Calculated properties

Co at the coincidence interface of Mo(110) with Ti-terminated TiN(111), substituting on the most open Mo site, one solute atom per 0.98 nm², matched at 14:13 surface cells, rotated by 0.8°, TiN strained by 0.2% and -2.7% by DFT-r2SCAN (remark: not checked against measurements; an idealized interface, with no sites tried inside the TiN) -> ΔE_seg (bulk Mo substitutional reference, negative = exothermic segregation) -0.07 eV
the reaction CH3CH(CH3)CH3* → CH3C(CH3)CH3* + H* on Si-terminated tetragonal WSi2(112) by harmonic transition-state theory on RPBE//rev-vdW-DF2 -> base-10 logarithm of the per-site reverse rate constant in s⁻¹ at 300 °C and unit coverages -5.7, log₁₀ of the surface reaction probability per collision from the gas phase at 300 °C -18.7
monoclinic zirconium dioxide, vacancy on the Zr sublattice (VZr), charge -1, spin 1/2, about C1 symmetry, nucleus: Zr with 7 O at 2.03 to 2.29 Å, 3.13 Å from the atom with the most spin by DD-PBE0 on HSE06 geometries (remark: the state is in doubt; the isotropic part is numerically unsure by about 3 MHz; the isotropic part lacks core polarization) -> ⁹¹Zr isotropic hyperfine coupling constant 3.30 MHz
gaseous SiFBr, name: bromofluorosilylene by binary-encounter-Bethe (BEB) theory on Hartree-Fock orbitals with an ωB97M-V threshold (remark: not checked against measurements) -> Maxwellian-averaged ionization rate coefficient at an electron temperature of 2 eV 2.2e-16 m³/s, Maxwellian-averaged ionization rate coefficient at an electron temperature of 3 eV 1.9e-15 m³/s, Maxwellian-averaged ionization rate coefficient at an electron temperature of 5 eV 1.2e-14 m³/s, Maxwellian-averaged ionization rate coefficient at an electron temperature of 10 eV 5.8e-14 m³/s
rhodium metal [Fm-3m], isolated 3.04 nm thick (100) slab, number of atomic layers: 16, T: 300 K, transport axis: [001] by RPBE on rescaled r2SCAN geometries (remark: not checked against measurements) -> width-normalised ballistic conductance for a chemical potential shift of -0.2 eV 71.6 G₀/nm, width-normalised ballistic conductance for a chemical potential shift of -0.1 eV 72.4 G₀/nm, width-normalised ballistic conductance for a chemical potential shift of +0.1 eV 72.9 G₀/nm, width-normalised ballistic conductance for a chemical potential shift of +0.2 eV 74.2 G₀/nm
oxygen vacancy (V_O) in amorphous indium gallium oxide with In:Ga = 1:2, mean across samples by HISS + transition-state theory with r2SCAN prefactors (remark: a learned potential made the glass; not checked against measurements) -> activation energy E_a for diffusion of the defect with charge +2 between 100 and 400 °C 1.76 eV
individual W atom on an uncovered RuAl(110) substrate by r2SCAN+rVV10 (remark: this method missed its lab check on barriers; the program warned about an electronic state; the slab's magnetism may be an artefact) -> lowest hopping diffusion barrier 1.691 eV
amorphous indium gallium zinc oxide with an atomic ratio of In:Ga:Zn = 1:1:2, O atom (neighbours Zn at 1.98 Å (which has 5 O), Zn at 2.03 Å (3 O), Ga at 2.05 Å (5 O), In at 2.09 Å (4 O); 2.38 Å from the defect) at an O vacancy holding one H (charge 0; as H on metal; the missing O was bonded to 1 In and 2 Zn; nearest metals In at 1.6 Å, Zn at 2.2 Å, Zn at 2.4 Å, Zn at 3.1 Å and Ga at 3.4 Å) by DFT-r2SCAN (remark: not checked against measurements; a learned potential made the glass; it may ionize in a larger cell; this form is never the stable one in HSE06) -> isotropic hyperfine interaction constant of the ¹⁷O nucleus -46.1 MHz, smallest-magnitude principal value of the ¹⁷O hyperfine tensor -30.4 MHz, intermediate-magnitude principal value of the ¹⁷O hyperfine tensor -30.6 MHz, principal ¹⁷O hyperfine coupling constant of largest magnitude -77.3 MHz
free pair of neutral zinc and ruthenium atoms, spin-polarized (unrestricted), lowest state found by scalar-relativistic r2SCAN -> N↑ − N↓ at 2.2 Å separation 4, N↑ − N↓ at 2.4 Å separation 4
gas-phase DEA reaction SnCl2(C2H4) + e⁻ → SnCl(C2H4)⁻ + Cl by PBE0-D3(BJ)//ωB97X-D3(BJ) (remark: not checked against measurements) -> thermodynamic threshold energy at 0 K 2.04 eV
Hf0.5Zr0.5O2 (polar orthorhombic Pca2₁) doped with Er on 6.25% of the cation sublattice and charge-balanced by vacancies on 1.56% of O sites, stress-free boundary conditions, one quasirandom Hf15Zr15Er2O63 simulation cell, whole-cell polarization switching that swaps polar and spacer layers by DFT-PBEsol (remark: the same calculation in r2SCAN+rVV10 missed its lab check; real films switch at far lower fields) -> theoretical intrinsic coercivity from the steepest slope of the polarization-reversal path, forward 10.4 MV/cm, intrinsic E_c from the steepest slope of the path (backward) 8.8 MV/cm
the gas-phase dissociative electron attachment e⁻ + SiHFClBr → SiHFBr⁻ + Cl by ωB97M-V//ωB97X-D3(BJ) (remark: not checked against measurements) -> thermodynamic threshold energy at 0 K 2.58 eV